Calculated properties

[PBEsol+D3(BJ)] rhombohedral BBe2Cl2KO3 (R32, No. 155): average electron effective mass = 0.49 mₑ
[MACE-MPA-0 (machine-learned potential)] orthorhombic ordered Ba0.5Sr0.5HfO3 (Imm2, No. 44) (remark: without LO-TO splitting): highest phonon wavenumber at q = 0 (without LO–TO splitting) = 768 cm⁻¹
[SCAN] tetragonal ordered InAs0.5Sb0.5 (P-4m2, No. 115): near-Fermi-level density of states (DOS, window half-width ≈ 0.2 eV) = 0.406 states/eV per atom
[PBE] rock-salt TiN (Fm-3m), -3% uniaxial strain along [001] (remark: without LO-TO splitting): highest phonon wavenumber at q = 0 (without LO–TO splitting) = 597 cm⁻¹
[r2SCAN] MoS2, freestanding sheet, -2% uniaxial strain along the shortest lattice vector: ionization energy = 6.11 eV
[PBEsol] CdO6Sn5, freestanding sheet: computed lowest direct band-gap energy E_dir = 1.575 eV
[PBEsol] trigonal Rh3Si2 (P-3m1, No. 164), biaxially strained by +1.5% in the (10-10) plane: mean atomic volume = 14.0 Å3/atom
[PBE] Pb2HfTiO6 (R3m): hole effective mass mh* harmonically averaged over directions = 0.592 mₑ
[GW (G0W0@PBE)] tetragonal ordered BaZr0.5Ti0.5O3 (P4/mmm, No. 123): computed lowest direct band-gap energy E_dir = 3.353 eV
[PBEsol] trigonal Al2COZr4 (P-31m, No. 162): mean atomic volume = 16.3 Å3/atom
[PET-MAD-S 1.6 (machine-learned potential)] Sr2TiSnO6 (I4/m), +0.5% biaxial strain in the (001) plane: mean atomic volume = 12.7 Å3/atom
[PET-OMAD-S (machine-learned potential)] trigonal ordered Sc0.5Al0.5N (P-3m1, No. 164), biaxially strained by +1.5% in the (0001) plane: mean atomic volume = 10.0 Å3/atom
[rigid-ion Morse (force field)] CuAlO2 (I-42d), +1.6% biaxial strain in the (001) plane: elastic strain energy = 1.602 meV/atom, average in-plane stress (tensile positive) = 1.654 GPa
[HSEsol] zincblende GaP (F-43m, No. 216): computed bandgap = 2.26 eV [expt.: band gap 2.27 eV (zincblende, 300 K)]
[PET-OMat-S (machine-learned potential)] orthorhombic Co2MnNi4Pd (Pmm2, No. 25) (remark: without LO-TO splitting): highest phonon wavenumber at q = 0 (without LO–TO splitting) = 269 cm⁻¹
[r2SCAN] tetragonal Ba3Fe2O6 (I4/mmm, No. 139): computed k-mesh bandgap (can be wider than the actual bandgap, values under 0.1 eV given as 0) = 1.80 eV